transition-state theory on r2SCAN+rVV10 gives one H2 molecule in WO₃ with an amorphous structure (in the limiting constriction of one cell, whose centre lies 3.45 Å from the nearest atom of the undistorted network, shortest contact 3.09 Å for H···O) (remark: not checked against measurements; a learned potential made the glass; its cells are open ones, with large voids; may be far too high, as there is hardly a barrier; the top is approximate, as no saddle converged; uncertain by an order of magnitude or more; a real film may be far more permeable) a cell-specific log10 permeability (mol/(m s Pa), dilute gas, T = 25 °C) of -11.4, a cell-specific log10 permeability (mol/(m s Pa), dilute gas, T = 200 °C) of -11.2 and a cell-specific log10 permeability (mol/(m s Pa), dilute gas, T = 400 °C) of -11.1.
PBEsol gives Lu-substituted polar orthorhombic Hf₀.₅Zr₀.₅O₂ with Lu on 6.25% of cation sites and 1.56% of the O sites vacant to compensate it ((111)-oriented film at +2% biaxial strain, single Hf₁₅Zr₁₅Lu₂O₆₃ special quasirandom structure, lowest unconstrained polarization-switching path found for 32 formula units) (remark: not checked against measurements) a barrier height for polarization switching of 21.0 meV per formula unit.